Task: estimate the r²SCAN+rVV10 result for polar orthorhombic (Pca21) ZrO2 with Ti on 6.25% of the cation sites ((001) film at +1% biaxial strain, one quasi-random Zr30Ti2O64 cell).
Answer: Bader charge of Ti (average) 2.35 e, Bader charge of Zr (average) 2.69 e and Bader charge of O (average) -1.34 e

Task: estimate the r²SCAN+rVV10 result for Ti-substituted Hf₀.₅Zr₀.₅O₂ with the tetragonal P42/nmc structure and an Ti cation fraction of 6.25% (coherent with the (001) plane of the polar phase at -1% biaxial strain, in its own most stable orientation, one SQS supercell (Hf₁₅Zr₁₅Ti₂O₆₄)).
Answer: Bader charge of Ti (average) 2.34 e, Bader charge of Hf (average) 2.73 e, Bader charge of Zr (average) 2.70 e and Bader charge of O (average) -1.35 e